1. amorphous oxide of In and Zn in the atomic ratio 1:5, O atom (bonded to 3 In and 2 Zn; to 2 In and 2 Zn without the defect; 3.49 Å from the defect) at an O vacancy (charge 0; the missing O was bonded to 3 In and 2 Zn; nearest metals In at 1.5 Å, Zn at 2.2 Å, Zn at 2.3 Å, In at 2.6 Å and In at 2.6 Å): LAK on r2SCAN geometries (remark: such values missed their lab check; a learned potential made the glass) C_Q (e²qQ/h) of ¹⁷O 2.45 MHz
2. diamond cubic elemental silicon (Fd-3m), oxygen interstitial next to the fluorine interstitial (O<sub>i</sub>–F<sub>i</sub>), charge 0, spin 1/2, about Cs symmetry, nucleus: Si with 4 Si at 2.31 to 2.37 Å and 1 F at 2.49 Å, 2.33 Å from the atom with the most spin: HSE06 (remark: this charge is never the stable one; the isotropic part lacks core polarization) eigenvalue of A(²⁹Si) closest to zero -49.5 MHz, ²⁹Si principal hyperfine coupling constant (intermediate in magnitude) -49.9 MHz, largest-magnitude principal component of A(²⁹Si) -55.9 MHz
3. α-cristobalite SiO<sub>2</sub>(101) surface with 4.9 single silanol groups per nm², Si atom (in C3H9O3Si; bonded to 3 O, and to O of the surface) of the adsorbed product of the step O-H* + SiPh(OMe)3 → O-Si(OMe)3* + C6H6, θ = 0.61 nm⁻²: HSE06 ΔSCF on r2SCAN+rVV10 geometries (remark: not checked against measurements; the product may have lower forms) core-level Si 2p3/2 binding-energy shift (relative to Si bonded to 3 O and C in gaseous SiPh(OMe)3) 1.35 eV
4. one silver atom on free-standing monolayer 1H-WSe<sub>2</sub> with oxygen in place of one selenium of the upper face: r2SCAN+rVV10 (remark: not checked against measurements) E<sub>a</sub> for penetration of the sheet from above, from the landing site 4.41 eV, energy barrier for penetration through the sheet from below, measured from the landing site 4.31 eV
5. gaseous ZnMe(iBu), name: isobutyl(methyl)zinc: binary-encounter-Bethe (BEB) theory on Hartree-Fock orbitals with an ωB97M-V threshold (remark: not checked against measurements) maximum total electron-impact ionization cross section 16.6 Å², electron energy at the peak of the ionisation cross section 76 eV
6. reaction of HF with the hafnium silicate model compound HfF<sub>3</sub>-OSi(OH)<sub>3</sub> to break the Hf–O bond under aqueous conditions, 3 additional explicit H₂O, etchant at 1 mol L⁻¹, path starting with binding of the new group at the metal center: ωB97M-V/C-PCM//B3LYP-D4 (remark: this method missed its lab check; the metal has fewer neighbors than in many solids, so may react far more easily than its film; the metal may hold too few waters; ωB97M-V's barriers on metals are below measured ones; forms with a further bridge, which can be much lower, were left out) Gibbs energy of activation at 25 °C taken as the largest increase from the reactants or any preceding minimum 32.0 kJ mol⁻¹, common logarithm of the transition-state theory (TST) rate per bond per second in 1 molar etchant at 25 °C 7.2
7. bare amorphous InGaZnO<sub>4</sub> substrate, Cl atom (bonded to Ga of the surface) of reacted SiCl4 (split into Cl3Si (on O and Zn) and Cl (on Ga)), θ = 0.86 nm⁻²: r2SCAN on r2SCAN+rVV10 geometries (remark: one small patch, and a learned potential made the glass; other products may be lower) ground-state q<sub>Bader</sub>(Cl) -0.58 e, Cl Bader charge (core-hole state, incl. hole charge) 0.13 e, extra electrons in the adsorbate's Bader volumes with the core hole relative to the ground state (overestimate of charge transfer) 0.27
8. gaseous Si(iBu)F2, name: difluoro(isobutyl)silicon: ωB97M-V without VV10//ωB97X-D3(BJ) (remark: not checked against measurements) electronic contribution to the mean static polarizability 11.6 Å3
9. Ni + Sb system (two neutral atoms in free space), head-on approach along the lowest potential curve found, at the stated c.m. energy: scalar-relativistic LDA (remark: not checked against measurements) r<sub>min</sub>(E = 1 eV) 1.724 Å, r<sub>min</sub>(E = 3 eV) 1.662 Å, r<sub>min</sub>(E = 10 eV) 1.524 Å, r<sub>min</sub>(E = 30 eV) 1.332 Å, r<sub>min</sub>(E = 100 eV) 1.089 Å, r<sub>min</sub>(E = 300 eV) 0.861 Å
10. F loss from ZrF<sub>2</sub>(OH)<sub>2</sub>⁺ to give ZrF(OH)<sub>2</sub>⁺ in the gas phase: ωB97M-V//ωB97X-D3(BJ) (remark: not checked against measurements) energy of dissociation at 0 K 2.23 eV
11. vanadium disilicide (VSi<sub>2</sub>) (P6<sub>2</sub>22), random substitution of vanadium by silicon, defect-to-lattice-site ratio 12.2:100, corresponding to 37% of the vanadium positions: PBEsol (remark: the lattice partly rebuilt itself on relaxing; not fully relaxed) minimum V–V nearest-neighbor distance 3.02 Å, minimum interatomic distance r<sub>min</sub> for V-Si pairs 2.37 Å, minimum Si–Si nearest-neighbor distance 2.29 Å
12. amorphous oxide of Ga and Zn in the atomic ratio 1:5, O atom (bonded to 2 Ga and 1 Zn; 2.47 Å from the defect) at interstitial H (charge -1; as a hydroxyl; nearest metals Zn at 2.2 Å, Ga at 2.3 Å, Zn at 2.5 Å, Zn at 2.6 Å and Zn at 2.7 Å): LAK on r2SCAN geometries (remark: such values missed their lab check; a learned potential made the glass; metals trap two of the electrons, and in HSE06 such forms are almost never as stable as charge +1; includes a lasting rearrangement of the glass) C_Q (e²qQ/h) of ¹⁷O 4.66 MHz